We ran rev-vdW-DF2 on a 5-layer stack of WS2 in AbA BcB CaC BcB AbA stacking (stacking written from the bottom layer up, anion sites capitalized) (remark: not checked against measurements) and found that its V_2 − V_1 (mean electrostatic potential at each layer's atoms, layers numbered from the bottom) is -52.2 mV, its V_3 − V_2 (mean electrostatic potential at each layer's atoms, layers numbered from the bottom) is -60.2 mV, its V_4 − V_3 (mean electrostatic potential at each layer's atoms, layers numbered from the bottom) is 60.2 mV and its V_5 − V_4 (mean electrostatic potential at each layer's atoms, layers numbered from the bottom) is 52.2 mV.

When a 5-layer stack of WSe2 in AbA CaC BcB CbC BcB stacking (stacking written from the bottom layer up, anion sites capitalized) is calculated with r2SCAN+rVV10 (remark: not checked against measurements), the V_2 − V_1 (mean electrostatic potential at each layer's atoms, layers numbered from the bottom) is 54.3 mV, the number of electrons transferred per unit area from layer 1 to layer 2 above it is -1.48 ×10¹² cm⁻², the V_3 − V_2 (mean electrostatic potential at each layer's atoms, layers numbered from the bottom) is 48.1 mV, the number of electrons transferred per unit area from layer 2 to layer 3 above it is -1.45 ×10¹² cm⁻², the V_4 − V_3 (mean electrostatic potential at each layer's atoms, layers numbered from the bottom) is 0.2 mV and the number of electrons transferred per unit area from layer 3 to layer 4 above it is 0.02 ×10¹² cm⁻².

We ran HSE06 on r2SCAN+rVV10 geometries on a 4-layer MoS2 nanosheet with mixed stacking (AbA BcB CbC BaB) (stacking written from the bottom layer up, anion sites capitalized) (remark: not checked against measurements) and found that its V_2 − V_1 (mean electrostatic potential at each layer's atoms, layers numbered from the bottom) is -43.6 mV, its V_3 − V_2 (mean electrostatic potential at each layer's atoms, layers numbered from the bottom) is -0.7 mV and its V_4 − V_3 (mean electrostatic potential at each layer's atoms, layers numbered from the bottom) is -56.4 mV.